We ran SevenNet-0 (machine-learned potential) on intermetallic CrCo₈ (space group I4/mmm, #139) (uniaxial strain ε = +1.6% along [100]) and found that its E(ε) − E(0) is 1.088 meV/atom and its uniaxial stress (+ tensile, − compressive) is 2.036 GPa.
We ran Stillinger-Weber (force field) on CdHg3S4 (space group P-43m) (+3% biaxial strain in the (110) plane, other dimensions held) and found that its E(ε) − E(0) is 20.69 meV/atom and its mean in-plane stress (negative in compression) is 4.180 GPa.